Calculated properties

- MoTa<sub>5</sub>N<sub>6</sub> (P-62m, hexagonal): HSE (remark: doubtful: it includes the strain energy of another functional's geometry) heat of formation -1.16 eV atom⁻¹
- GaAlNi<sub>4</sub>Hf<sub>4</sub>Sb<sub>2</sub> (I-4, tetragonal): GGA-PBEsol heat of formation -0.68 eV atom⁻¹
- Rb<sub>2</sub>GeClBr<sub>3</sub> (Immm, orthorhombic): MACE-MPA-0 (machine-learned potential) heat of formation -1.47 eV atom⁻¹
- CaPdAuZn (R3m): PET-MAD-S 1.6 (machine-learned potential) heat of formation -0.63 eV atom⁻¹